Simulation summary

formula & space group & method & remark & result \\
\hline
SmDy2ErN4 & P2/m & r2SCAN shifted to the HSE06 gap & - & refractive index in the long-wavelength limit 3.20; high-frequency dielectric constant 10.3; real part of the complex refractive index at 589 nm 2.87; Δn(λ → ∞) 0.010; birefringence (λ = 589 nm) 0.012; direct optical absorption onset E_onset at 1 μm⁻¹ 1.00 eV \\
LaAsO3 & P2_1/m & r2SCAN & - & size of the As NMR quadrupolar coupling C_Q 201 MHz; highest-frequency As NQR line 101 MHz \\
Au2Pt5Mg & I4/mmm & r2SCAN & metallic, and in good metals electrons carry most of the heat & bulk modulus divided by modulus of rigidity 3.69; speed of longitudinal sound waves 3.89 km s⁻¹; sound velocity v_T (shear mode) 1.73 km s⁻¹; mean sound speed 1.96 km s⁻¹; characteristic Debye temperature Θ 232 K; glass limit of κ_lat 0.65 W m-1 K-1 \\
CuNaK4As2 & P6_3/mmc & HSE06 & - & computed electronic band gap 0.89 eV \\
CrNa2Se3 & C2/m & r2SCAN & - & bulk resistivity times mean free path along the axis where the product is largest 139 ×10⁻¹⁶ Ω m²; spin polarization P of the electric current 30 % \\
K2CsAsF6 & P2_1/c & r2SCAN & - & shortest As–F distance 2.04 Å; shortest K–F distance 2.62 Å; shortest Cs–F distance 2.80 Å \\
Sr3Ni2CmO8 & Amm2 & r2SCAN+U & - & shortest Ni–O distance 1.90 Å; Cm–O nearest-neighbor distance 2.39 Å; shortest Sr–O distance 2.44 Å \\
PdNi4La2P3 & P-4m2 & r2SCAN & - & centroid of the occupied Pd 4d PDOS (E_F = 0) -3.23 eV; number of electrons in occupied 3p states per P atom 3.8; centroid of the occupied P 3p PDOS (E_F = 0) -4.20 eV \\
BiNa2KCl6 & R3 & r2SCAN+rVV10 & - & electron effective mass for density of states calculations 1.5 m_0; N_C (300 K) 4.6e+19 cm⁻³; E_CB2 − E_CB1 0.34 eV; m_h 12 m_0; valence-band density-of-states effective mass 16 m_0; effective valence band density of states (300 K) 1.6e+21 cm⁻³ \\
ordered Sb2Se2.625S0.375 & P-1 & r2SCAN+rVV10 & - & bulk modulus divided by modulus of rigidity 1.85; speed of longitudinal sound waves 2.82 km s⁻¹; sound velocity v_T (shear mode) 1.58 km s⁻¹; mean sound speed 1.76 km s⁻¹; characteristic Debye temperature Θ 173 K; glass limit of κ_lat 0.36 W m-1 K-1 \\
CuLiCs2Cl6 & I4/mmm & r2SCAN+rVV10 & - & number of electrons in occupied 5p states per Cs atom 6.0; VBM-referenced center of mass of the occupied Cs 5p partial DOS -5.73 eV; number of electrons in occupied 3d states per Cu atom 9.3; VBM-referenced center of mass of the occupied Cu 3d partial DOS -2.68 eV; number of electrons in occupied 3p states per Cl atom 5.6; VBM-referenced center of mass of the occupied Cl 3p partial DOS -1.35 eV \\
La3AsS6 & Cmc2_1 & r2SCAN+rVV10 shifted to the HSE06 gap & - & direct optical absorption onset E_onset at 1 μm⁻¹ 2.79 eV; computed optical absorption onset relative to E_g 0.17 eV; direct optical absorption onset E_onset at 10 μm⁻¹ 2.98 eV; coefficient of direct absorption for 589 nm light 0.00 per μm; photovoltaic efficiency limit of a 0.5 μm film from direct optical transitions 6.6 % \\
C3H2AgN3O2 & P21/c & r2SCAN+rVV10 & - & bulk modulus divided by modulus of rigidity 3.13; speed of longitudinal sound waves 3.93 km s⁻¹; sound velocity v_T (shear mode) 1.86 km s⁻¹; mean sound speed 2.09 km s⁻¹; characteristic Debye temperature Θ 280 K; glass limit of κ_lat 0.86 W m-1 K-1 \\
CaTa2O11P2 & C2/c & r2SCAN & - & second-order elastic constant C46 12.2 GPa \\
TiTeSe & P3m1 & r2SCAN+rVV10 & - & second-order elastic constant C11 95.9 GPa; second-order elastic constant C12 22.9 GPa; second-order elastic constant C13 12.3 GPa; second-order elastic constant C33 39.0 GPa; second-order elastic constant C44 12.9 GPa; second-order elastic constant C14 -4.3 GPa \\
YLiRb2At6 & Fm-3m & r2SCAN+rVV10 & - & shortest Li–At distance 2.99 Å; shortest Y–At distance 3.08 Å; shortest Rb–At distance 4.29 Å \\